First-principles data

When P on Si's site in akimotoite (MgSiO3) (R-3) is calculated with hybrid DFT (HSE06), the transition level above valence band (+1/-1) is 6.04 eV and the transition level below conduction band (+1/-1) is 2.09 eV.
When the Sc4CSb2 (001) surface (I4/mmm) (terminated by Sc over Sb) is calculated with DFT (r2SCAN), the surface energy is 0.59 J/m².
We ran CCSD(T) embedded in RPA+ on C hopping between interstitial positions in aluminum nitride AlN (2- charge state) (remark: In r2SCAN a form with the displaced host atom further from the guest, or the host further rearranged, lies up to 0.1 eV below the lowest compact form; this method missed its lab check) and found that its migration barrier (in all three dimensions) is 1.74 eV.
We ran DD-RSH-CAM on a Sn-for-Te substitution in α-TeO2 (remark: further charges may be stable) and found that its transition level above valence band (0/-2) is 2.76 eV and its transition level below conduction band (0/-2) is 2.18 eV.
We ran DFT (r2SCAN) on the (101) surface of YAu2Si2 (I4/mmm) (ending in half a plane of Y over Au) and found that its work function is 3.41 eV.
We ran hybrid DFT (HSE06) on an Al–Mg defect pair (Al_Sc–Mg_Sc) in cubic Sc2O3 and found that its transition level above valence band (0/-1) is 0.95 eV and its transition level below conduction band (0/-1) is 4.74 eV.
When an Al–F defect pair (Al_Si–F_i) in α-quartz SiO2 (P3_221) is calculated with hybrid DFT (HSE06) (remark: Al_Si–F_i can rearrange into a lower defect; F_i(+1) can rearrange into a lower defect; F_i can rearrange into a lower defect), the binding energy (positive if they attract) (Fermi level at the valence band's top) is 0.58 eV.
We ran DFT (r2SCAN) on La3AgSnS7 (P63) and found that its energy above hull is 0.0 meV/atom, its cohesive energy is 4.97 eV/atom, its density is 5.00 g/cm³ and its formation energy with spin-orbit coupling is -1.755 eV/atom. In the lab, it shows a density of 5.158 g/cm³ (hexagonal, X-ray density).
We ran r2SCAN with HSE06 band edges on a Eu-for-Sc substitution in calcite-type ScBO3 and found that its transition level above valence band (+1/0) is 1.08 eV, its transition level below conduction band (+1/0) is 5.22 eV, its transition level above valence band (0/-1) is 4.27 eV and its transition level below conduction band (0/-1) is 2.03 eV.
We ran r2SCAN with HSE06 band edges on a vanadium-for-Zn substitution in Zn2OS (I-42d) and found that its unpaired electrons (charge +3) is 0.00, its unpaired electrons (charge +2) is 1, its unpaired electrons (charge +1) is 2 and its unpaired electrons (charge 0) is 3.
We ran hybrid DFT (HSE06) on a Ni-for-Mg substitution in ilmenite-type MgTiO3 (remark: further charges may be stable) and found that its transition level above valence band (+4/+2) is 0.47 eV, its transition level below conduction band (+4/+2) is 4.84 eV, its transition level above valence band (+2/+1) is 0.98 eV, its transition level below conduction band (+2/+1) is 4.33 eV, its transition level above valence band (+1/0) is 1.12 eV and its transition level below conduction band (+1/0) is 4.19 eV.
We ran hybrid DFT (HSE06) on F vacancy in SF6 (C2/m) and found that its transition level above valence band (+1/0) is 3.44 eV, its transition level below conduction band (+1/0) is 5.75 eV, its transition level above valence band (0/-1) is 6.79 eV and its transition level below conduction band (0/-1) is 2.40 eV.
When a self-trapped hole in CdS (P63mc) is calculated with r2SCAN+rVV10 (remark: no self-trapped carrier was found), the trapping energy is 0.00 eV.
When Al as a dilute alloying solute in zirconium iron nitride Zr4Fe2N (Fd-3m) is calculated with DFT (r2SCAN) (remark: it replaces Fe), the heat of solution at saturation is 0.22 eV and the change of volume is 5.1 Å³ per solute atom.
When the C9H10AgNO2 (011) surface (P2_1) (terminated by H over H, half a layer of H and C2H and, on the other side, terminated by half a layer of H over H) is calculated with r2SCAN+rVV10, the mean surface energy is 0.17 J/m² and the mean tensile surface stress averaged over directions is 0.0 N/m.
When the (001) surface of ZrNiP2 (P4/nmm) (ending in half a plane of P over Zr) is calculated with DFT (r2SCAN), the work function is 5.08 eV.
We ran r2SCAN with HSE06 band edges on antisite Bi on the Ag sublattice in silver bismuth fluoride AgBi4F13 (I-4) (under the most favorable growth conditions for the defect) (remark: further charges may be stable) and found that its formation energy with Fermi level at valence band top (charge +2) is -3.67 eV and its formation energy with Fermi level at valence band top (charge +1) is -0.31 eV.
We ran r2SCAN+rVV10 with HSE06 band edges on a vacant Te site in BiSiTe3 (R-3) (remark: further charges may be stable) and found that its transition level above valence band (+2/0) is 0.08 eV, its transition level below conduction band (+2/0) is 1.16 eV, its transition level above valence band (0/-2) is 0.73 eV and its transition level below conduction band (0/-2) is 0.51 eV.
When As vacancy in chalcopyrite ZnSiAs2 (I-42d) is calculated with r2SCAN with HSE06 band edges, the zero phonon line (electron capture at charge 0) is 1.20 eV, the relaxation energy (electron capture at charge 0) is 0.68 eV, the emission peak if radiative (electron capture at charge 0) is 0.52 eV and the emission width at 300 K (electron capture at charge 0) is 0.45 eV.
When the (100) surface of CaMn4Si5O15 (P-1) (ending in MnO over O, from the bulk band edges) is calculated with r2SCAN+U, the ionization energy is 5.84 eV.
We ran DFT (r2SCAN) on the intermetallic Mg2Rh3Zn (010) surface (Cmmm) (terminated by MgRh over RhZn) and found that its work function is 4.29 eV.
We ran hybrid DFT (HSE06) on a Cu interstitial in AgI3O8 (Pnc2) and found that its transition level above valence band (+2/+1) is 0.68 eV, its transition level below conduction band (+2/+1) is 3.04 eV, its transition level above valence band (+1/-1) is 2.11 eV and its transition level below conduction band (+1/-1) is 1.61 eV.
We ran r2SCAN+rVV10 on the C3H10N2TeZn (100) surface (Pbcm) (terminated by H over CH2, from the bulk band edges) and found that its electron affinity is 0.44 eV.
When a (10-11)-oriented surface of hafnium niobium carbide HfNb2C3 (P-3m1) (terminated by half a layer of C over Nb, C and Nb) is calculated with DFT (r2SCAN), the work function is 4.31 eV.